cubic Cu4 In1 Pd1 in F-43m, No. 216, Sn<sub>In</sub> defect, 1 out of 4 by PET-MAD-S 1.6 (machine-learned potential) → substitution energy 0.28 eV
tetragonal Ca4 Cd3 Ge4 Hg1 in I-42m, No. 121 by LAK (remark: doubtful: it includes the strain energy of another functional's geometry) → energy of mixing from CaHgGe and CaCdGe in the P4/nmm structure -1.643 meV/atom
hexagonal Co7 Ru5 in P-6m2, No. 187 by r²SCAN → lattice constant a 2.619 Å, lattice constant c 24.42 Å
Ru3 Ta1, (0001) thin film, ~9 Å thick, outermost Ru replaced by Rh by GGA-PBEsol → theoretical band gap 0.00 eV
beta1-potassium hexafluorouranate(IV) by HSE → theoretical gap between filled and empty levels 3.535 eV, largest spin moment on one atom 1.966 μB
orthorhombic Ce1 Fe1 Ge3 in Fmm2, No. 42 by DFT-LDA (remark: doubtful: the average over energy may be far from the value at the Fermi level itself, and can even change the other way) → density of states within about 0.4 eV of the Fermi level 1.759 states/eV per atom
cubic Cu4 Ir1 Ta1 in F-43m, No. 216, Va<sub>Ta</sub><sup>0</sup> defect, vs. pure elements, 24 atoms/cell by PET-OMat-S (machine-learned potential) → formation energy 3.52 eV
cubic Al3 Sn1 V12 in Fm-3, No. 202 by GGA-PBEsol → volume 13.8 Å³/atom